Ba₃PtN (space group No. 14), (1 0 -1)-oriented surface by r2SCAN+rVV10 (remark: perhaps lowered by a distortion) → surface energy 0.46 J/m²
cubic spinel zinc indium sulfide, (1 1 0)-oriented surface by r2SCAN+rVV10 (remark: may be polar) → surface energy 0.75 J/m²
Na3TaBr2F6 (space group P-1), (001) surface by r2SCAN+rVV10 → surface energy 0.18 J/m²
BaIn2SiTe6 (space group I422), (101) surface by r2SCAN+rVV10 → surface energy 0.35 J/m²
BaSm₂PdO₅ (space group No. 127), (1 1 1)-oriented surface by r2SCAN (remark: may be polar) → surface energy 1.52 J/m²
K₂PdO₂ (space group No. 71), (3 1 0)-oriented surface by r2SCAN+rVV10 → surface energy 0.80 J/m²
half-Heusler LuNiSb (space group No. 216), (1 0 0)-oriented surface, different surface termination, without spin polarization by r2SCAN+rVV10 (remark: may be polar) → surface energy 1.69 J/m²
NiBi₃ (space group No. 62), (1 0 2)-oriented surface, nonmagnetic calculation by r2SCAN+rVV10 → surface energy 0.36 J/m²
TiRe4OsN2 (space group P-6m2), (0001) surface by r2SCAN → surface energy 2.90 J/m²
L12 TiNi₃, (2 2 1)-oriented surface, nonmagnetic calculation by PBE → surface energy 2.33 J/m²
barium imide (space group No. 72), (3 1 0)-oriented surface by r2SCAN+rVV10 (remark: perhaps lowered by a distortion) → surface energy 0.34 J/m²
C15 CaAl₂ (space group No. 227), (3 1 1)-oriented surface by PBE → surface energy 0.93 J/m²
K2CoIrS4 (space group P2/m), (111) surface, no spin by r2SCAN+rVV10 → surface energy 0.62 J/m²
CaRh2Sb (space group Fm-3m), (110) surface by r2SCAN → surface energy 0.58 J/m²
C15 HfW2 (space group Fd-3m), (110) surface by PBE → surface energy 3.08 J/m²
Cs₂BaAu₃Sn₂ (space group No. 166), (0001)-oriented surface, terminated at a different atomic plane by PBE → surface energy 0.40 J/m²
CsZrTe2 (space group R-3m), (0001) surface by r2SCAN+rVV10 → surface energy 0.44 J/m²
YCuC (space group No. 131), (1 0 0)-oriented surface by r2SCAN → surface energy 1.82 J/m²
L12 TiIr₃ (space group No. 221), (1 1 0)-oriented surface by PBE → surface energy 2.80 J/m²
LiNiP (space group No. 129), (0 0 1)-oriented surface, nonmagnetic calculation by r2SCAN+rVV10 → surface energy 0.65 J/m²
LaNiSi (space group No. 64), (1 1 0)-oriented surface, nonmagnetic calculation by r2SCAN+rVV10 → surface energy 1.29 J/m²
LaZrBi (space group No. 139), (0 0 1)-oriented surface by r2SCAN+rVV10 → surface energy 0.80 J/m²
La₈Sb₇ (space group No. 225), (1 0 0)-oriented surface by r2SCAN → surface energy 0.53 J/m²
marcasite-type RuSb2 (space group Pnnm), (110) surface by PBE → surface energy 1.09 J/m²
Cs2Cu5Au12 (space group R-3m), (10-11) surface by PBE → surface energy 0.38 J/m²
ReIr (space group No. 51), (1 0 1)-oriented surface by r2SCAN → surface energy 3.62 J/m²
KAuGe (space group No. 194), (10-13)-oriented surface by PBE → surface energy 0.37 J/m²
tiemannite (mercury selenide), (1 0 0)-oriented surface by r2SCAN → surface energy 0.15 J/m²
Y₃ScH (space group No. 221), (1 1 1)-oriented surface by r2SCAN+rVV10 → surface energy 1.16 J/m²
CaGaGeH (space group No. 156), (11-20)-oriented surface by r2SCAN+rVV10 → surface energy 1.02 J/m²
BaRuO₅ (space group No. 155), (01-12)-oriented surface by r2SCAN+rVV10 → surface energy 0.32 J/m²
dihafnium sulfide (space group No. 194), (10-10)-oriented surface by r2SCAN → surface energy 1.84 J/m²